Computed values

LiRh3 intermetallic (Imm2, orthorhombic) / DFT (r2SCAN) / plasma frequency along the a axis: 8.2 eV / ωp (E ∥ b): 5.0 eV / c-axis plasma frequency: 6.3 eV
Sr6GeO8 (Fm-3m, cubic) / DFT (r2SCAN) / average on-site force constant of Sr: 130 N/m / average on-site force constant of Ge: 258 N/m / average on-site force constant of O: 121 N/m
CsHoS2 (P63/mmc) / r2SCAN+rVV10 and r2SCAN / average LO phonon energy: 33 meV
Bi4Te3Se3 (Cm, monoclinic) / r2SCAN+rVV10 / average on-site force constant of Bi: 80 N/m / average on-site force constant of Te: 79 N/m / average on-site force constant of Se: 63 N/m
perovskite LiEuH3 / DFT (r2SCAN) / √⟨u²⟩ per Cartesian component for Li at 298 K: 0.100 Å / √⟨u²⟩ per Cartesian component for Eu at 298 K: 0.092 Å / √⟨u²⟩ per Cartesian component for H at 298 K: 0.163 Å
Zr6GaBi2 intermetallic (P-62m, hexagonal) / PBEsol + SOC / intraband plasma frequency Ωp: 2.0 eV / RMS Fermi speed: 0.32 ×10⁶ m/s / total density of states at EF (spin up + spin down): 0.33 per eV per atom / dimensionless electron–phonon coupling (EPC) strength λ: 0.16 / transport electron-phonon coupling constant: 0.17 / λtr-weighted median phonon energy: 18 meV
LaPdSn intermetallic (P-62m, hexagonal) / PBEsol + SOC / a-axis resistivity at room temperature: 63 μΩ-cm / c-axis resistivity at room temperature: 31 μΩ-cm
Ba5PtSe4 (I4/mmm), holes / r2SCAN + SOC (remark: The undoped crystal's own electrons and holes change the coefficient by 10 μV/K or more up to 10¹⁸ per cm³ at 900 K, and the second set's often at heavier doping and lower temperature too. Those values hang on the gap, and on giving electrons and holes the same relaxation time. r2SCAN usually makes a gap too narrow. HSE06 gives these bands a gap of 1.75 eV) / thermoelectric power (TEP) at 600 K with doping of 1e+18 per cubic centimetre: 724 μV K⁻¹ / thermoelectric power (TEP) at 600 K with doping of 1e+19 per cubic centimetre: 526 μV K⁻¹ / thermoelectric power (TEP) at 600 K with doping of 1e+20 per cubic centimetre: 331 μV K⁻¹ / thermoelectric power (TEP) at 600 K with doping of 1e+21 per cubic centimetre: 157 μV K⁻¹
barium indium fluoride (BaIn2F8) (C2/m, monoclinic) / DFT (r2SCAN) / high-frequency dielectric constant: 2.60 / ionic part of the relative permittivity: 6.54 / refraction index: 1.61 / birefringence: 0.025 / reflectance R (hν < Eg): 0.055 / electronic polarisability: 11.8 Å³ per formula unit
CaLa2S4 (I-42d) / DFT (r2SCAN) / band center of the strongest IR absorption: 196 1/cm / maximum IR mode intensity: 762 km/mol / total IR intensity: 3938 km/mol / highest polar longitudinal optical phonon frequency: 314 1/cm
strontium bismuth aluminum sulfide (Sr2BiAlS5) (Cmc2_1, orthorhombic) / DFT (r2SCAN) / average on-site force constant of Sr: 67 N/m / average on-site force constant of Bi: 120 N/m / average on-site force constant of Al: 192 N/m / average on-site force constant of S: 101 N/m
Al2CS (I-42d, tetragonal), electron carriers / HSE06 + SOC / highest power factor normalised by the relaxation time at room temperature with a Seebeck coefficient of magnitude no less than 100 microvolts per K: 2.5 ×10¹⁰ W/(m K² s) / highest power factor normalised by the relaxation time at 600 K with a Seebeck coefficient of magnitude no less than 100 microvolts per K: 12 ×10¹⁰ W/(m K² s) / highest power factor normalised by the relaxation time at 900 K with a Seebeck coefficient of magnitude no less than 100 microvolts per K: 30 ×10¹⁰ W/(m K² s)